DFT results

Task: estimate the B3LYP-D4/C-PCM with 12 explicit outer waters result for [La(H3SiO4)(OH)(H2O)6]+ in aqueous media (square antiprismatic, singlet, ligand bound by 1 O, protonated at O ×3; ligand, in any protonation state: silicate).
Answer: average La–O(ligand) bond length 2.439 Å, average La–O distance to the hydroxo ligands 2.485 Å, mean La–O(water) bond distance 2.713 Å, number of hydrogen bonds donated to outer-sphere water molecules 12 and number of H-bonds accepted from outer-shell waters 8